DFT results

## YCuSn [#186], partner: sapphire(0001)
r2SCAN results
r2SCAN work of adhesion Wad to α-Al₂O₃(0001): 1.62 J m-2
Wad/W_coh on α-Al2O3(0001) (r2SCAN): 0.53

## Hf5CuSn3 [#193], partner: sapphire(0001)
r2SCAN results
r2SCAN work of adhesion Wad to α-Al₂O₃(0001): 2.72 J m-2

## TiTa3Fe4Sb4 [#215], partner: sapphire(0001)
r2SCAN results
r2SCAN work of adhesion Wad to α-Al₂O₃(0001): 2.14 J m-2
Wad/W_coh on α-Al2O3(0001) (r2SCAN): 0.57

## TiTaC [#62], partner: sapphire(0001), face: (2 1 0)
r2SCAN results
r2SCAN work of adhesion Wad to α-Al₂O₃(0001): 2.31 J m-2
Wad/W_coh on α-Al2O3(0001) (r2SCAN): 0.35
r2SCAN interface energy with α-Al2O3(0001): 2.86 J m-2

## Hf2IrZn [#225], partner: sapphire(0001)
r2SCAN results
r2SCAN work of adhesion Wad to α-Al₂O₃(0001): 3.35 J m-2

## HfTa3Ni3Al5 [#8], partner: sapphire(0001)
r2SCAN results
r2SCAN work of adhesion Wad to α-Al₂O₃(0001): 2.92 J m-2

## Hf2ReZn [Fm-3m], partner: sapphire(0001)
r2SCAN results
r2SCAN work of adhesion Wad to α-Al₂O₃(0001): 3.12 J m-2

## WMoB [#69], partner: sapphire(0001)
r2SCAN results
r2SCAN work of adhesion Wad to α-Al₂O₃(0001): 1.25 J m-2
Wad/W_coh on α-Al2O3(0001) (r2SCAN): 0.20

## ScTaNi2Al2 [Cmc21], partner: sapphire(0001)
r2SCAN results
r2SCAN work of adhesion Wad to α-Al₂O₃(0001): 2.93 J m-2
Wad/W_coh on α-Al2O3(0001) (r2SCAN): 0.81

## YTa2N4 [#63]
r2SCAN results
r2SCAN work of adhesion Wad to α-Al₂O₃(0001): 1.59 J m-2
Wad/W_coh on α-Al2O3(0001) (r2SCAN): 0.42

## Zr3P [Pnma], partner: sapphire(0001), face: (0 0 1)
r2SCAN results
r2SCAN work of adhesion Wad to α-Al₂O₃(0001): 1.89 J m-2
Wad/W_coh on α-Al2O3(0001) (r2SCAN): 0.49
r2SCAN interface energy with α-Al2O3(0001): 1.91 J m-2